Computed values

r²SCAN molecular dynamics gives a primary knock-on magnesium atom in cubic MgO in Fm-3m, no. 225 (74 eV PKA bonded to 6 O, 184-atom supercell, 0 K, recoil along [-1 0.09 0.76], 37° from the direction to a bonded neighbor, impact parameter 0.5 Å relative to the Mg atom 2.9 Å ahead, single trajectory) a displacement of the primary knock-on atom from its lattice site at 33.83 fs of 2.72 Å. r²SCAN molecular dynamics gives a primary knock-on oxygen atom in Si2N2O (sinoite structure, axes c < b < a, PKA bonded to 2 Si, 200-atom supercell, 0 K, recoil about 3° off the line of one of its bonds, towards that neighbour, 3° from the nearest bond direction, 84° from the c axis, impact parameter 0.1 Å to the Si atom 1.6 Å ahead, single trajectory at 51.4 eV PKA energy) (remark: the pseudopotentials are a few % off in the closest collision) a displacement of the primary knock-on atom from its lattice site at 2.72 fs of 0.63 Å, a displacement of the primary knock-on atom from its lattice site at 3.69 fs of 0.76 Å, a displacement of the primary knock-on atom from its lattice site at 5.53 fs of 0.77 Å, a displacement of the primary knock-on atom from its lattice site at 8.25 fs of 0.57 Å, a displacement of the primary knock-on atom from its lattice site at 12.44 fs of 0.28 Å and a displacement of the primary knock-on atom from its lattice site at 18.46 fs of 0.54 Å. r²SCAN molecular dynamics gives a primary knock-on oxygen atom in HfO2 (192-atom baddeleyite supercell (monoclinic, a < b < c, β = 99°) at 0 K, recoiling atom bonded to 4 Hf, launched along [1 0.58 -0.25] 31° away from a bonded-neighbour direction, passing the O atom 2.8 Å ahead at 1.0 Å, one trajectory, recoil energy 35.7 eV) a displacement of the primary knock-on atom from its lattice site at 27.63 fs of 3.17 Å, a displacement of the primary knock-on atom from its lattice site at 41.5 fs of 4.38 Å, a displacement of the primary knock-on atom from its lattice site at 62.92 fs of 4.25 Å, a displacement of the primary knock-on atom from its lattice site at 93.46 fs of 4.26 Å, a displacement of the primary knock-on atom from its lattice site at 139.31 fs of 4.31 Å and a displacement of the primary knock-on atom from its lattice site at 209.43 fs of 3.15 Å. r²SCAN molecular dynamics gives a primary knock-on sulfur atom in MoS2 (2H stacking, PKA with 3 bonded Mo, 150-atom cell, 0 K, lattice from r2SCAN+rVV10, launched along [0.8 -1 0.2 -0.14] (60° from a bonded neighbour), path 1.4 Å from the S atom 2.8 Å in front, one trajectory with 13.1 eV recoil energy) a displacement of the primary knock-on atom from its lattice site at 442.99 fs of 4.73 Å. r²SCAN molecular dynamics predicts that a primary knock-on phosphorus atom in cubic InP in F-43m, no. 216 (individual trajectory, 144-atom cell, T = 0 K, struck atom bound to 4 In atoms and given 17.2 eV of kinetic energy, directed about 3° from [-1-1-1] and 3° from the direction of a bonding partner, In atom 2.5 Å forward along the recoil axis at a lateral offset of 0.1 Å) (remark: may be off, as a trajectory didn't conserve energy well) has a displacement of the primary knock-on atom from its lattice site at 435.34 fs of 2.64 Å, a displacement of the primary knock-on atom from its lattice site at 650.77 fs of 1.19 Å and a displacement of the primary knock-on atom from its lattice site at 976.09 fs of 0.67 Å. r²SCAN molecular dynamics predicts that a primary knock-on oxygen atom in InGaZnO4 (layered, Ga/Zn-ordered structure, axes b < a < c, bonded to 3 In and 1 Zn, 182-atom cell at 0 K, kicked along [0.04 1 0.49], 31° from pointing at a bonded neighbour, on a line that passes 1.1 Å from the O atom 2.6 Å ahead, one trajectory after a recoil of 20.6 eV) (remark: may be off, as a trajectory didn't conserve energy well) has a displacement of the primary knock-on atom from its lattice site at 315 fs of 3.74 Å and a displacement of the primary knock-on atom from its lattice site at 468.3 fs of 3.52 Å. r²SCAN molecular dynamics predicts that a recoiling N atom in GaN in P63mc (wurtzite structure, bonded to 4 Ga, 192-atom cell at 0 K, kicked along [0.45 -1 0.55 0.56], 32° from pointing at a bonded neighbour, on a line that passes 1.0 Å from the Ga atom 1.6 Å ahead, one trajectory after a recoil of 15.7 eV) has a displacement of the primary knock-on atom from its lattice site at 2.29 fs of 0.33 Å, a displacement of the primary knock-on atom from its lattice site at 3.83 fs of 0.54 Å, a displacement of the primary knock-on atom from its lattice site at 5.4 fs of 0.73 Å, a displacement of the primary knock-on atom from its lattice site at 8.04 fs of 0.97 Å, a displacement of the primary knock-on atom from its lattice site at 11.37 fs of 1.19 Å and a displacement of the primary knock-on atom from its lattice site at 17.4 fs of 1.54 Å. r²SCAN molecular dynamics gives a primary knock-on indium atom in ordered In0.5Ga0.5As (CuAu-ordered zinc blende, PKA bonded to 4 As, 144-atom supercell, 0 K, recoil along [-0.52 -0.3 1], 24° from the nearest bond direction, impact parameter 1.1 Å to the As atom 2.4 Å ahead, single trajectory at E_PKA = 17.2 eV) a displacement of the primary knock-on atom from its lattice site at 835.49 fs of 0.90 Å. r²SCAN molecular dynamics predicts that a primary knock-on aluminum atom in cubic AlSb in F-43m, no. 216 (7.57 eV PKA bonded to 4 Sb, 144-atom supercell, 0 K, recoil along [0.34 0.92 -1], 49° from the direction to a bonded neighbor, impact parameter 1.1 Å relative to the Al atom 4.2 Å ahead, single trajectory) has a displacement of the primary knock-on atom from its lattice site at 404.6 fs of 5.36 Å and a displacement of the primary knock-on atom from its lattice site at 609.13 fs of 5.18 Å.